At the DFT-r2SCAN level, Mg- and Ta-codoped o-ZrO2 (Pca2₁), Mg at 6.25% and Ta at 12.5% of the cation sublattice (stress-free, one quasi-random Zr26Ta4Mg2O64 cell) (remark: not checked against measurements) shows an isotropic aggregate bulk modulus, (K_V + K_R)/2 of 185 GPa and a polycrystalline shear modulus in the Hill approximation of 99 GPa.
According to r2SCAN+rVV10, P21/c monoclinic Hf0.5Zr0.5O2 with 6.25% Gd and 3.12% Ti cation-site substitution and 1.56% compensating O-site vacancies (stress-free, one quasi-random Zr15Hf14Gd2TiO63 cell) (remark: not checked against measurements) has an isotropic aggregate bulk modulus, (K_V + K_R)/2 of 178 GPa and a polycrystalline shear modulus in the Hill approximation of 92 GPa.